Calculations on TiTaNbN3 in Pmm2 with DFT (LDA) yield a density of states within about 0.4 eV of the Fermi energy of 0.431 states/eV per atom.

Calculations on V3WS4Te4 in P3m1, no. 156 with r²SCAN+rVV10 yield a density of states within about 0.4 eV of the Fermi energy of 0.325 states/eV per atom, a spin polarization around the Fermi energy of -18.48 % and a maximum local spin moment of 1.263 Bohr magnetons.

With DFT (r2SCAN), we obtain for Co3S4 in Fd-3m a density of states within about 0.4 eV of the Fermi energy of 0.620 states/eV per atom.

With DFT-PBE, we obtain for ordered W0.5Mo0.5Al5 in P312, no. 149 (ε_[1-100] = +0.5%, uniaxial) a density of states within about 0.4 eV of the Fermi energy of 0.195 states/eV per atom, an E(ε) − E(0) of 0.225 meV atom⁻¹ and an axial stress under uniaxial loading (tensile positive) of 1.018 GPa.

With revPBE, we obtain for CaHf4O8 in R-3m a density of states within about 0.4 eV of the Fermi energy of 0.296 states/eV per atom.

With vdW-DF-cx, we obtain for Al2Sc5P7 in C2/m, no. 12 (+2% (010) biaxial strain, out-of-plane dimension fixed) a density of states within about 0.4 eV of the Fermi energy of 0.167 states/eV per atom, an E(ε) − E(0) of 10.78 meV atom⁻¹ and a ⟨σ_∥⟩ (tension positive) of 4.566 GPa.

With DFT (LDA), we obtain for Al9Nb3Ti4 in P4/mmm, no. 123 a density of states within about 0.4 eV of the Fermi energy of 0.639 states/eV per atom.

With DFT (r2SCAN), we obtain for Ti3Mo5N8 in Pmm2 (+1.5% uniaxial strain along [001]) a density of states within about 0.4 eV of the Fermi energy of 0.312 states/eV per atom, an E(ε) − E(0) of 3.300 meV atom⁻¹ and an axial stress under uniaxial loading (tensile positive) of 7.240 GPa.

Calculations on Pb3C2Ge in P3m1, no. 156 (under 2 GPa) with DFT (r2SCAN) yield a density of states within about 0.4 eV of the Fermi energy of 0.201 states/eV per atom.

With DFT-PBEsol, we obtain for Zn6AuNi5 in Pmmm, no. 47 a density of states within about 0.4 eV of the Fermi energy of 0.347 states/eV per atom.

Calculations on Nb2CN in Fd-3m, no. 227 with LDA (VWN) yield a density of states within about 0.4 eV of the Fermi energy of 0.367 states/eV per atom.

Calculations on LaB12Pb in P4/mmm (+2% biaxial strain in the (001) plane) with DFT-PBE yield a density of states within about 0.4 eV of the Fermi energy of 0.088 states/eV per atom.